DFT results

Q: What does evGW0@PBEsol give for CuNCO (Cmcm)?
A: The computed lowest direct bandgap is 4.008 eV.

Q: What does HSE06 give for Zr2TiN (P63/mmc)?
A: The formation enthalpy is -0.90 eV atom⁻¹.

Task: estimate the SevenNet-0 (machine-learned potential) result for WFe3Si2 (P4/mmm) (+1.5% uniaxial strain along [100]).
Answer: strain energy per atom 0.802 meV/atom and σ (uniaxial, tension positive) 1.520 GPa

Q: What does r2SCAN give for LaPdIn3 (I4mm)?
A: The ρ_ab (phonon-limited, 300 K) is 25.74 μΩ cm, the c-axis ρ_e-ph at room temperature is 35.16 μΩ cm, the λ_e-ph is 0.538 and the electron MFP at room temperature is 6.222 nm.

Task: estimate the PBEsol result for Zr4CN3 (Amm2) (lattice fixed to that of Nb4CN3).
Answer: λ_e-ph 0.691 and electron MFP at room temperature 3.131 nm

Task: estimate the MS0 result for Sc3Si5 (P-62m).
Answer: formation enthalpy -0.45 eV atom⁻¹
As measured, Sc3Si5 (AlB2 type, P6/mmm) has a formation enthalpy of -569 kJ/mol, or -0.737 eV/atom (298 K).

Task: estimate the SOGGA result for ordered In0.75Al0.25P (R3m).
Answer: volume 23.8 Å³/atom

Task: estimate the r2SCAN+D3(BJ) result for PtZrS2Se2 (P-3m1).
Answer: volume 22.3 Å³/atom

Task: estimate the r2SCAN result for RbCO3 (R-3c) (-1.2% (11-20) biaxial strain) (remark: doubtful: the average over energy may be far from the value at the Fermi level itself, and can even change the other way).
Answer: density of electronic states g(E) within roughly 0.2 eV on either side of the Fermi level 1.103 states/eV per atom

Task: estimate the LDA result for Mo2SnS6 (P-3m1).
Answer: density of electronic states g(E) within roughly 0.2 eV on either side of the Fermi level 0.278 states/eV per atom

Q: What does rigid-ion Morse (force field) give for ordered Sn0.5Si0.5O2 (I-4) (+4.5% (001) biaxial strain) (remark: doubtful: it relaxed to a cell whose proportions differ from the given one's by over 8%)?
A: The volume is 22.7 Å³/atom.

Task: estimate the HSE06 result for GaYOSe2 (P4/nmm) (remark: without LO-TO splitting).
Answer: highest-frequency Γ mode without LO–TO splitting 514 cm⁻¹

Task: estimate the PBEsol result for NiFe2Hf3 (P4/mmm) (uniaxial [100] strain of +1%).
Answer: computed electronic band gap 0.00 eV

Q: What does r2SCAN+D3(BJ) give for Sr2Li2PAs (P-6m2)?
A: The conduction-band effective mass is 0.45 m₀.

Q: What does PBEsol+DMFT give for NiPt (R-3m) ((11-20) in-plane biaxial strain of +1%, no out-of-plane cell relaxation)?
A: The largest long-lived d-shell local moment in the paramagnetic state is 0.562 μB, the largest instantaneous d-electron local moment is 1.059 μB and the mass enhancement factor is 2.475.

Q: What does AM05 give for CdZnPtRh (Pmmm) (remark: doubtful)?
A: The mean magnitude of the group velocity on the Fermi surface is 6.313 10⁵ m/s.